{"formula": "calcium-doped Hf0.5Zr0.5O2 in the polar Pca2_1 phase, Ca on 6.25% of cation sites with compensating V_O on 3.12% of O sites", "case": "(111) film at 0% biaxial strain, one quasi-random Hf15Zr15Ca2O62 cell, single domain, axis 1 the long one and 3 along the polarization as counted from fluorite", "xc": "DFT (PBEsol)", "remark": "not checked against measurements", "piezoelectric constant e33 [C/m²]": -1.05, "piezoelectric constant e31 [C/m²]": -0.86, "piezoelectric constant e32 [C/m²]": -1.44, "piezoelectric constant e15 [C/m²]": -0.14, "piezoelectric constant e24 [C/m²]": 0.64}
{"formula": "wurtzite BeO containing 41.7 at.% zinc relative to total cations", "case": "stress-free, one quasi-random Be28Zn20O48 cell, single domain", "xc": "r2SCAN+rVV10", "remark": "not checked against measurements", "piezoelectric constant e33 [C/m²]": 0.86, "piezoelectric constant e31 [C/m²]": -0.41, "piezoelectric constant e15 [C/m²]": -0.25, "piezoelectric constant e31,f of a clamped film [C/m²]": -0.71}
{"formula": "wurtzite AlN containing 16.7 at.% indium relative to total cations", "case": "stress-free, one quasi-random Al40In8N48 cell, single domain", "xc": "DFT (PBEsol)", "remark": "not checked against measurements", "piezoelectric constant e33 [C/m²]": 1.40, "piezoelectric constant e31 [C/m²]": -0.62, "piezoelectric constant e15 [C/m²]": -0.38, "piezoelectric constant e31,f of a clamped film [C/m²]": -1.05}
{"formula": "GaN (wurtzite, P6_3mc)", "case": "(0001) film at 0% biaxial strain, single domain", "xc": "DFT (LDA)", "remark": "not checked against measurements", "piezoelectric constant e33 [C/m²]": 0.81, "piezoelectric constant e31 [C/m²]": -0.47, "piezoelectric constant e15 [C/m²]": -0.32, "piezoelectric constant e31,f of a clamped film [C/m²]": -0.66}
{"formula": "wurtzite AlN with Mg on 4.17% of the cation sites and O on 4.17% of the anion sites", "case": "stress-free, one quasi-random Al46Mg2N46O2 cell, single domain", "xc": "DFT (r2SCAN)", "remark": "not checked against measurements", "piezoelectric constant e33 [C/m²]": 1.51, "piezoelectric constant e31 [C/m²]": -0.59, "piezoelectric constant e15 [C/m²]": -0.31, "piezoelectric constant e31,f of a clamped film [C/m²]": -1.03}
{"formula": "wurtzite GaN with 16.7% Zn and 16.7% Hf on the cation sublattice", "case": "(0001) film at +2% biaxial strain, one quasi-random Ga32Zn8Hf8N48 cell, single domain", "xc": "DFT (r2SCAN)", "remark": "not checked against measurements", "piezoelectric constant e33 [C/m²]": 2.10, "piezoelectric constant e31 [C/m²]": -0.29, "piezoelectric constant e15 [C/m²]": -0.14, "piezoelectric constant e31,f of a clamped film [C/m²]": -1.22}
{"formula": "wurtzite AlN with 8.33% Mg and 8.33% Ti on the cation sublattice", "case": "(0001) film at +3% biaxial strain, one quasi-random Al40Mg4Ti4N48 cell, single domain", "xc": "DFT (r2SCAN)", "remark": "not checked against measurements", "piezoelectric constant e33 [C/m²]": 2.61, "piezoelectric constant e31 [C/m²]": -0.41, "piezoelectric constant e15 [C/m²]": -0.06, "piezoelectric constant e31,f of a clamped film [C/m²]": -1.71}
{"formula": "wurtzite GaN with 33.3% Zn and 16.7% Nb on the cation sublattice", "case": "stress-free, one quasi-random Ga24Zn16Nb8N48 cell, single domain", "xc": "DFT (r2SCAN)", "remark": "not checked against measurements", "piezoelectric constant e33 [C/m²]": 1.29, "piezoelectric constant e31 [C/m²]": -0.38, "piezoelectric constant e15 [C/m²]": -0.14, "piezoelectric constant e31,f of a clamped film [C/m²]": -0.89}
{"formula": "Sc-doped wurtzite AlN (16.7% of cations replaced), dopants in full columns along [0001]", "case": "stress-free, Al40Sc8N48 cell, single domain", "xc": "r2SCAN+rVV10", "piezoelectric constant e33 [C/m²]": 2.00, "piezoelectric constant e31 [C/m²]": -0.69, "piezoelectric constant e15 [C/m²]": -0.29, "piezoelectric constant e31,f of a clamped film [C/m²]": -1.51}
{"formula": "Hf0.5Zr0.5O2:(Gd,Nb) in the polar Pca2₁ phase, on 12.5% and 12.5% of cation sites respectively", "case": "stress-free, one quasi-random Hf12Zr12Gd4Nb4O64 cell, single domain, axis 1 the long one and 3 along the polarization as counted from fluorite", "xc": "DFT (r2SCAN)", "remark": "not checked against measurements", "piezoelectric constant e33 [C/m²]": -2.05, "piezoelectric constant e31 [C/m²]": -3.02, "piezoelectric constant e32 [C/m²]": -2.28, "piezoelectric constant e15 [C/m²]": -0.44, "piezoelectric constant e24 [C/m²]": 0.80}
{"formula": "antimony-doped ZrO2 in the polar Pca2_1 phase, Sb on 6.25% of cation sites with compensating V_O on 1.56% of O sites", "case": "stress-free, one quasi-random Zr30Sb2O63 cell, single domain, axis 1 the long one and 3 along the polarization as counted from fluorite", "xc": "r2SCAN+rVV10", "remark": "not checked against measurements", "piezoelectric constant e33 [C/m²]": -1.37, "piezoelectric constant e31 [C/m²]": -1.58, "piezoelectric constant e32 [C/m²]": -1.67, "piezoelectric constant e15 [C/m²]": -0.28, "piezoelectric constant e24 [C/m²]": 0.69}
{"formula": "Sc-doped wurtzite AlN with Sc on 50% of cation sites, filling adjacent (0001) planes one after another", "case": "stress-free, Al24Sc24N48 cell, single domain", "xc": "r2SCAN+rVV10", "piezoelectric constant e33 [C/m²]": 1.73, "piezoelectric constant e31 [C/m²]": -0.54, "piezoelectric constant e15 [C/m²]": -0.33, "piezoelectric constant e31,f of a clamped film [C/m²]": -1.55}
{"formula": "wurtzite GaN with 12.5% Be and 12.5% Ti on the cation sublattice", "case": "stress-free, one quasi-random Ga36Be6Ti6N48 cell, single domain", "xc": "DFT (LDA)", "remark": "not checked against measurements", "piezoelectric constant e33 [C/m²]": 1.21, "piezoelectric constant e31 [C/m²]": -0.45, "piezoelectric constant e15 [C/m²]": -0.22, "piezoelectric constant e31,f of a clamped film [C/m²]": -0.87}
{"formula": "polar orthorhombic HfO2 with Ti substituting for 6.25% of the cations", "case": "stress-free, one quasi-random Hf30Ti2O64 cell, single domain, axis 1 the long one and 3 along the polarization as counted from fluorite", "xc": "hybrid DFT (HSE06)", "remark": "not checked against measurements", "piezoelectric constant e33 [C/m²]": -1.71, "piezoelectric constant e31 [C/m²]": -2.98, "piezoelectric constant e32 [C/m²]": -1.93, "piezoelectric constant e15 [C/m²]": -0.56, "piezoelectric constant e24 [C/m²]": 0.46}
{"formula": "wurtzite AlN with 8.33% Sr and 8.33% Ge on the cation sublattice", "case": "stress-free, one quasi-random Al40Sr4Ge4N48 cell, single domain", "xc": "DFT (PBEsol)", "remark": "not checked against measurements", "piezoelectric constant e33 [C/m²]": 1.39, "piezoelectric constant e31 [C/m²]": -0.47, "piezoelectric constant e15 [C/m²]": -0.42, "piezoelectric constant e31,f of a clamped film [C/m²]": -0.94}
{"formula": "La,Si-codoped polar orthorhombic (Pca2_1) Hf0.5Zr0.5O2 with La on 6.25% and Si on 3.12% of the cation sites and compensating vacancies on 1.56% of the O sites", "case": "stress-free, one quasi-random Zr15Hf14La2SiO63 cell, single domain, axis 1 the long one and 3 along the polarization as counted from fluorite", "xc": "DFT (PBEsol)", "remark": "not checked against measurements", "piezoelectric constant e33 [C/m²]": -1.05, "piezoelectric constant e31 [C/m²]": -0.88, "piezoelectric constant e32 [C/m²]": -1.37, "piezoelectric constant e15 [C/m²]": 0.07, "piezoelectric constant e24 [C/m²]": 0.78}
{"formula": "wurtzite Al0.75Sc0.25N containing 8.33 at.% boron relative to total cations", "case": "(0001) film at +1% biaxial strain, one quasi-random Al32Sc12B4N48 cell, single domain", "xc": "DFT (r2SCAN)", "remark": "not checked against measurements", "piezoelectric constant e33 [C/m²]": 2.44, "piezoelectric constant e31 [C/m²]": -0.54, "piezoelectric constant e15 [C/m²]": -0.17, "piezoelectric constant e31,f of a clamped film [C/m²]": -1.83}
{"formula": "ZnO (wurtzite, P6_3mc)", "case": "(0001) film at -2% biaxial strain, single domain", "xc": "DFT (LDA)", "remark": "not checked against measurements", "piezoelectric constant e33 [C/m²]": 1.11, "piezoelectric constant e31 [C/m²]": -0.84, "piezoelectric constant e15 [C/m²]": -0.62, "piezoelectric constant e31,f of a clamped film [C/m²]": -1.37}
{"formula": "Si-substituted wurtzite Al0.75Sc0.25N (cation-site fraction 6.25%) with compensating cation vacancies (cation-site fraction 2.08%)", "case": "(0001) film at 0% biaxial strain, one quasi-random Al32Sc12Si3N48 cell, single domain", "xc": "DFT (r2SCAN)", "remark": "not checked against measurements", "piezoelectric constant e33 [C/m²]": 2.14, "piezoelectric constant e31 [C/m²]": -0.56, "piezoelectric constant e15 [C/m²]": -0.26, "piezoelectric constant e31,f of a clamped film [C/m²]": -1.59}
{"formula": "wurtzite-type Al0.75Sc0.25N substituted with magnesium on 18.8% of the cation sites and compensating nitrogen vacancies on 6.25% of the nitrogen sites", "case": "stress-free, one quasi-random Al27Sc12Mg9N45 cell, single domain", "xc": "DFT (r2SCAN)", "remark": "not checked against measurements", "piezoelectric constant e33 [C/m²]": 3.25, "piezoelectric constant e31 [C/m²]": -0.68, "piezoelectric constant e15 [C/m²]": -0.19, "piezoelectric constant e31,f of a clamped film [C/m²]": -4.21}
{"formula": "polar orthorhombic (Pca21) ZrO2 with Y on 6.25% of the cation sites, Sc on 6.25% of the cation sites and compensating vacancies on 3.12% of the O sites", "case": "stress-free, one quasi-random Zr28Y2Sc2O62 cell, single domain, axis 1 the long one and 3 along the polarization as counted from fluorite", "xc": "hybrid DFT (HSE06)", "remark": "not checked against measurements; a more distorted form of the stress-free polar phase is lower", "piezoelectric constant e33 [C/m²]": -0.77, "piezoelectric constant e31 [C/m²]": -0.82, "piezoelectric constant e32 [C/m²]": -1.41, "piezoelectric constant e15 [C/m²]": -0.05, "piezoelectric constant e24 [C/m²]": 0.66}
{"formula": "polar orthorhombic (Pca21) ZrO2 with Ce on 6.25% of the cation sites", "case": "(111) film at +2% biaxial strain, one quasi-random Zr30Ce2O64 cell, single domain, axis 1 the long one and 3 along the polarization as counted from fluorite", "xc": "DFT (PBEsol)", "remark": "not checked against measurements", "piezoelectric constant e33 [C/m²]": -1.56, "piezoelectric constant e31 [C/m²]": -2.31, "piezoelectric constant e32 [C/m²]": -2.02, "piezoelectric constant e15 [C/m²]": -0.35, "piezoelectric constant e24 [C/m²]": 0.82}
{"formula": "wurtzite ZnO with 16.7% Li and 16.7% Y on the cation sublattice", "case": "stress-free, one quasi-random Zn32Li8Y8O48 cell, single domain", "xc": "DFT (PBEsol)", "remark": "not checked against measurements", "piezoelectric constant e33 [C/m²]": 1.59, "piezoelectric constant e31 [C/m²]": -0.50, "piezoelectric constant e15 [C/m²]": -0.40, "piezoelectric constant e31,f of a clamped film [C/m²]": -1.39}
{"formula": "polar orthorhombic Hf0.5Zr0.5O2 with Ge substituting for 6.25% of the cations", "case": "(001) film at -2% biaxial strain, one quasi-random Hf15Zr15Ge2O64 cell, single domain, axis 1 the long one and 3 along the polarization as counted from fluorite", "xc": "DFT (LDA)", "remark": "not checked against measurements", "piezoelectric constant e33 [C/m²]": -1.26, "piezoelectric constant e31 [C/m²]": -1.15, "piezoelectric constant e32 [C/m²]": -1.85, "piezoelectric constant e15 [C/m²]": -0.09, "piezoelectric constant e24 [C/m²]": 0.91}
{"formula": "Mg-doped wurtzite ZnO with Mg on 50% of cation sites, filling adjacent (0001) planes one after another", "case": "stress-free, Zn24Mg24O48 cell, single domain", "xc": "DFT (PBEsol)", "remark": "not checked against measurements", "piezoelectric constant e33 [C/m²]": 1.52, "piezoelectric constant e31 [C/m²]": -0.62, "piezoelectric constant e15 [C/m²]": -0.45, "piezoelectric constant e31,f of a clamped film [C/m²]": -1.48}
{"formula": "wurtzite AlN with 16.7% Mg and 8.33% Ta on the cation sublattice", "case": "(0001) film at 0% biaxial strain, one quasi-random Al36Mg8Ta4N48 cell, single domain", "xc": "DFT (PBEsol)", "remark": "not checked against measurements", "piezoelectric constant e33 [C/m²]": 1.90, "piezoelectric constant e31 [C/m²]": -0.60, "piezoelectric constant e15 [C/m²]": -0.30, "piezoelectric constant e31,f of a clamped film [C/m²]": -1.41}
{"formula": "strontium-doped HfO2 in the polar Pca2_1 phase, Sr on 3.12% of cation sites with compensating V_O on 1.56% of O sites", "case": "(111) film at -1% biaxial strain, one quasi-random Hf31SrO63 cell, single domain, axis 1 the long one and 3 along the polarization as counted from fluorite", "xc": "DFT (PBEsol)", "remark": "not checked against measurements", "piezoelectric constant e33 [C/m²]": -1.49, "piezoelectric constant e31 [C/m²]": -1.27, "piezoelectric constant e32 [C/m²]": -1.52, "piezoelectric constant e15 [C/m²]": -0.18, "piezoelectric constant e24 [C/m²]": 0.61}
{"formula": "polar orthorhombic (Pca21) HfO2 with Si on 6.25% of the cation sites, with the dopants filling adjacent cation planes in turn, normal to the polar phase's c axis", "case": "stress-free, Hf30Si2O64 cell, single domain, axis 1 the long one and 3 along the polarization as counted from fluorite", "xc": "DFT (LDA)", "remark": "not checked against measurements", "piezoelectric constant e33 [C/m²]": -1.36, "piezoelectric constant e31 [C/m²]": -1.59, "piezoelectric constant e32 [C/m²]": -1.26, "piezoelectric constant e15 [C/m²]": -0.23, "piezoelectric constant e24 [C/m²]": 0.67}
{"formula": "barium-doped ZrO2 in the polar Pca2_1 phase, Ba on 3.12% of cation sites with compensating V_O on 1.56% of O sites", "case": "(001) film at -3% biaxial strain, one quasi-random Zr31BaO63 cell, single domain, axis 1 the long one and 3 along the polarization as counted from fluorite", "xc": "DFT (r2SCAN)", "remark": "not checked against measurements; functionals disagree widely", "piezoelectric constant e33 [C/m²]": -0.43}
{"formula": "yttrium-doped Hf0.5Zr0.5O2 in the polar Pca2_1 phase, Y on 6.25% of cation sites with compensating V_O on 1.56% of O sites", "case": "(001) film at -1% biaxial strain, one quasi-random Hf15Zr15Y2O63 cell, single domain, axis 1 the long one and 3 along the polarization as counted from fluorite", "xc": "DFT (PBEsol)", "remark": "not checked against measurements", "piezoelectric constant e33 [C/m²]": -1.06, "piezoelectric constant e31 [C/m²]": -0.82, "piezoelectric constant e32 [C/m²]": -1.48, "piezoelectric constant e15 [C/m²]": -0.07, "piezoelectric constant e24 [C/m²]": 0.77}
{"formula": "holmium-doped Hf0.5Zr0.5O2 in the polar Pca2_1 phase, Ho on 6.25% of cation sites with compensating V_O on 1.56% of O sites", "case": "stress-free, one quasi-random Hf15Zr15Ho2O63 cell, single domain, axis 1 the long one and 3 along the polarization as counted from fluorite", "xc": "r2SCAN+rVV10", "remark": "not checked against measurements", "piezoelectric constant e33 [C/m²]": -1.43, "piezoelectric constant e31 [C/m²]": -1.29, "piezoelectric constant e32 [C/m²]": -1.58, "piezoelectric constant e15 [C/m²]": -0.18, "piezoelectric constant e24 [C/m²]": 0.65}
{"formula": "ZrO2:(Y,V) in the polar Pca2₁ phase, on 3.12% and 3.12% of cation sites respectively", "case": "stress-free, one quasi-random Zr30YVO64 cell, single domain, axis 1 the long one and 3 along the polarization as counted from fluorite", "xc": "DFT (LDA)", "remark": "not checked against measurements", "piezoelectric constant e33 [C/m²]": -1.95, "piezoelectric constant e31 [C/m²]": -1.84, "piezoelectric constant e32 [C/m²]": -2.04, "piezoelectric constant e15 [C/m²]": -0.23, "piezoelectric constant e24 [C/m²]": 0.76}